DFT results

Within DFT-HSE06, a film of InSb (100) on ZnSnSb$_{2}$ (100), lattice match 3 (remark: not checked against measurements) is found to have a valence band offset ΔE$_{v}$ (positive if lower in the substrate) of -0.12 eV and a conduction band offset ΔE$_{c}$ (positive if lower in the substrate) of -0.40 eV.
Within r2SCAN+rVV10 with HSE06 band edges, R-3m Ba3P2O8(0001) on Fm-3m K2Te(111) is found to have a valence band offset ΔE$_{v}$ (positive if lower in the substrate) of -2.70 eV and a conduction band offset ΔE$_{c}$ (positive if lower in the substrate) of 1.58 eV.
a film of Sr$_{3}$SiO (100) on cubic ZrO$_{2}$ (110) was studied in r2SCAN+rVV10 with HSE06 band edges, where its valence band offset ΔE$_{v}$ (positive if lower in the substrate) equals 4.00 eV and its conduction band offset ΔE$_{c}$ (positive if lower in the substrate) equals -0.31 eV.
Within r2SCAN+rVV10 with HSE06 band edges, a film of CdZnTe$_{2}$ (100) [zincblende (110)] on SrTiO$_{3}$ (110) is found to have a valence band offset ΔE$_{v}$ (positive if lower in the substrate) of 2.37 eV and a conduction band offset ΔE$_{c}$ (positive if lower in the substrate) of 0.56 eV.
Within r2SCAN+rVV10 with HSE06 band edges, a film of Sr$_{3}$SiO (010) on RbAlF$_{4}$ (001) is found to have a valence band offset ΔE$_{v}$ (positive if lower in the substrate) of 8.34 eV and a conduction band offset ΔE$_{c}$ (positive if lower in the substrate) of -0.64 eV.
Within DFT-HSE06, I-42d AgGaSe2(110) on P-4m2 AlInP2(100) [zincblende (110)], fit 2 (remark: this method missed its lab check) is found to have a valence band offset ΔE$_{v}$ (positive if lower in the substrate) of 0.03 eV and a conduction band offset ΔE$_{c}$ (positive if lower in the substrate) of -0.76 eV.
a film of B (01-12) on LiTa$_{3}$O$_{8}$ (010) was studied in r2SCAN+rVV10 with HSE06 band edges, where its valence band offset ΔE$_{v}$ (positive if lower in the substrate) equals 3.62 eV and its conduction band offset ΔE$_{c}$ (positive if lower in the substrate) equals 0.77 eV.
a film of CuInSe$_{2}$ (101) on CdSnP$_{2}$ (101), lattice match 2 was studied in DFT-HSE06 (remark: this method missed its lab check), where its valence band offset ΔE$_{v}$ (positive if lower in the substrate) equals -0.12 eV and its conduction band offset ΔE$_{c}$ (positive if lower in the substrate) equals -0.58 eV.
P63/mmc BN(0001) on F-43m SiGe(110) was studied in r2SCAN+rVV10 with HSE06 band edges, where its valence band offset ΔE$_{v}$ (positive if lower in the substrate) equals -2.23 eV and its conduction band offset ΔE$_{c}$ (positive if lower in the substrate) equals 2.28 eV.
a film of BaMg$_{2}$P$_{2}$ (0001) on ScAl$_{3}$N$_{4}$ (010) [wurtzite (11-20)] was studied in r2SCAN+rVV10 with HSE06 band edges, where its valence band offset ΔE$_{v}$ (positive if lower in the substrate) equals 1.24 eV and its conduction band offset ΔE$_{c}$ (positive if lower in the substrate) equals -2.05 eV.
a film of K$_{2}$S (111) on InSb (110) was studied in r2SCAN+rVV10 with HSE06 band edges, where its valence band offset ΔE$_{v}$ (positive if lower in the substrate) equals -0.37 eV and its conduction band offset ΔE$_{c}$ (positive if lower in the substrate) equals 2.90 eV.
Within r2SCAN+rVV10 with HSE06 band edges, a film of YN (100) on Si$_{3}$Ge (110) [diamond structure (100)] is found to have a valence band offset ΔE$_{v}$ (positive if lower in the substrate) of -1.14 eV and a conduction band offset ΔE$_{c}$ (positive if lower in the substrate) of -0.90 eV.